Ge4SiC (space group I-4m2), Ga_Ge defect (next to 2 C and 2 Ge), 1-in-20 replacement by OFR2 → average DOS within approximately ±0.4 eV of the Fermi level 0.140 states/eV per atom
Mg2PdAu3Zn10 (space group Cm) by DFT (r2SCAN) → average DOS within approximately ±0.4 eV of the Fermi level 0.271 states/eV per atom